Simulation summary

DFT-r2SCAN run on GaN (gallium mononitride) (P63mc), periodically ordered alloy containing 1 Mg_Ga per 8 Ga lattice sites, wurtzite structure, neutral Ga7MgN8 cell of symmetry P3m1 (remark: good to about 1 Å³) finished: volume change per Mg atom relative to the pure host = 2.8 Å^3